DFT results

crystal & symmetry & method & result \\
\hline
rhombohedral B$_2$HfO$_6$Sr & R-3 & r2SCAN & net spin moment 0.00 μB/atom \\
B7C2N7 & Cm & r2SCAN & ρ 2.21 g cm⁻³; energy relative to competing phases 54 meV atom⁻¹; atomisation energy per atom 6.91 eV/atom \\